{"formula": "In2Ca2O5", "sg": "Pnma", "xc": "HSE06", "calculated minimum vertical gap between the valence and conduction bands [eV]": 2.71, "crystal density [g cm⁻³]": 5.06, "energy relative to the most stable decomposition products [meV per atom]": 55}
{"formula": "GaSbTe2", "sg": "Pnma", "xc": "HSE06", "calculated minimum vertical gap between the valence and conduction bands [eV]": 0.92, "calculated band gap in the presence of spin-orbit coupling [eV]": 0.82}
{"formula": "BeZnTe2", "sg": "I-42d", "xc": "HSE06", "calculated minimum vertical gap between the valence and conduction bands [eV]": 2.85, "calculated band gap in the presence of spin-orbit coupling [eV]": 2.46, "crystal density [g cm⁻³]": 5.38, "energy relative to the most stable decomposition products [meV per atom]": 11}
{"formula": "Bi2CaSe4", "sg": "R-3m", "xc": "r2SCAN+rVV10", "calculated minimum vertical gap between the valence and conduction bands [eV]": 1.07}